DFT results

Calculations on Mg replacing Ga in Ga4As3P [P-43m, cubic] with r2SCAN with HSE06 band edges yield a transition level above valence band (0/-1) of 0.04 eV and a transition level below conduction band (0/-1) of 1.63 eV.

Calculations on In replacing Sn in tetragonal barium tin tetrafluoride with r2SCAN+rVV10 with HSE06 band edges yield a transition level above valence band (+1/-1) of 2.45 eV and a transition level below conduction band (+1/-1) of 1.96 eV.

With PBE0, we obtain for Ca on Y's site next to a vacancy of Y in cubic Y2O3 [Ia-3] (remark: Ca_Y–v_Y(+2) can rearrange into a lower defect; the host may rearrange around Ca_Y–v_Y(+2); the host may rearrange around Ca_Y–v_Y(+1)) a transition level above valence band (+2/+1) of 0.71 eV.

With HSE06 hybrid DFT, we obtain for a native P interstitial in GaIn3P4 [P-43m, cubic] a transition level above valence band (+1/0) of 1.12 eV, a transition level below conduction band (+1/0) of 0.45 eV, a transition level above valence band (0/-1) of 1.38 eV and a transition level below conduction band (0/-1) of 0.19 eV.

With HSE06 hybrid DFT, we obtain for C replacing P in AgP15 [P-1, triclinic] (on the 2i (0.12, 0.65, 0.64) site) a transition level above valence band (0/-1) of 0.60 eV and a transition level below conduction band (0/-1) of 1.04 eV.

Calculations on a F–vacancy defect pair (F_O–V_O) in argutite (germanium(IV) oxide) with PBE0 yield a transition level above valence band (+3/+1) of 2.54 eV and a transition level above valence band (+1/0) of 4.06 eV.

With r2SCAN+rVV10 with HSE06 band edges, we obtain for interstitial Cu in SI2O6 (iodosyl sulfate) [C2/c, monoclinic] (remark: further charges may be stable) a transition level above valence band (+2/+1) of 1.57 eV and a transition level below conduction band (+2/+1) of 1.51 eV.

Calculations on a lattice vacancy in trigonal elemental selenium [P3_121, trigonal] with HSE06 hybrid DFT (remark: From another starting structure this defect rearranged the whole cell, so a lower form exists, its energies are upper limits, and its levels may be wrong) yield a transition level above valence band (+2/+1) of 0.05 eV, a transition level below conduction band (+2/+1) of 1.52 eV, a transition level above valence band (+1/0) of 0.45 eV, a transition level below conduction band (+1/0) of 1.12 eV, a transition level above valence band (0/-1) of 0.53 eV and a transition level below conduction band (0/-1) of 1.04 eV.

With DD-RSH-CAM, we obtain for Cu vacancy in Cu2InAlTe4 [I-4] (site 2c at 0 0.5 0.25) a transition level above valence band (0/-1) of 0.05 eV and a transition level below conduction band (0/-1) of 1.85 eV.

With HSE06 hybrid DFT, we obtain for Al on Zr's site in Ba3Zr2O7 [I4/mmm] a transition level above valence band (+1/-1) of 1.05 eV and a transition level below conduction band (+1/-1) of 3.63 eV.

With HSE06 hybrid DFT, we obtain for B vacancy in Ba7Zr(BO3)6 [R-3] a transition level above valence band (+2/+1) of 0.37 eV, a transition level below conduction band (+2/+1) of 5.37 eV, a transition level above valence band (+1/0) of 1.40 eV, a transition level below conduction band (+1/0) of 4.34 eV, a transition level above valence band (0/-1) of 2.23 eV and a transition level below conduction band (0/-1) of 3.51 eV.

With HSE06 hybrid DFT, we obtain for a native O interstitial in BaGeTeO6 [P312, trigonal] a transition level above valence band (+2/+1) of 0.78 eV, a transition level below conduction band (+2/+1) of 4.24 eV, a transition level above valence band (+1/0) of 1.84 eV, a transition level below conduction band (+1/0) of 3.18 eV, a transition level above valence band (0/-1) of 3.78 eV and a transition level below conduction band (0/-1) of 1.24 eV.

Calculations on a Zn antisite on the Ga site in InGaZnO4 (indium gallium zinc oxide) [P2/m, monoclinic] (chemically ordered alloy) with PBE0 yield a transition level above valence band (+1/0) of 0.43 eV and a transition level above valence band (0/-1) of 1.00 eV.

With DD-RSH-CAM, we obtain for a Mo antisite on the Nb site in MoNb2O8 [P1, triclinic] (Wyckoff site 1a, x = 0, y = 0, z = 0) (remark: further charges may be stable) a transition level above valence band (+1/0) of 3.14 eV and a transition level below conduction band (+1/0) of 1.23 eV.

Calculations on Mg replacing Ga in AlGaN2 [I-42d, tetragonal] with r2SCAN with HSE06 band edges (remark: further charges may be stable) yield a transition level above valence band (0/-1) of 0.83 eV and a transition level below conduction band (0/-1) of 3.40 eV.

Calculations on Sn replacing Sb in wurtzite gallium(III) antimonide with HSE06 hybrid DFT yield a transition level above valence band (0/-1) of 0.02 eV and a transition level below conduction band (0/-1) of 0.72 eV.